| Crystal | Case | Theory | Remark | ¹¹B Fermi contact term A_iso [MHz] | Dipolar hyperfine coupling T of ¹¹B (A∥ = a_iso + 2T) [MHz] |
|---|---|---|---|---|---|
| h-boron nitride | boron–nitrogen divacancy (Va(B)–Va(N)), at the measured lattice, charge -1, spin 1/2, about C2v symmetry, nucleus: B with 3 N at 1.39 to 1.47 Å, 1.39 Å from the atom with the most spin, mean of 2 alike | HSE06 | in a test radical the isotropic part was over 25% off the all-electron value | -8.39 | 3.33 |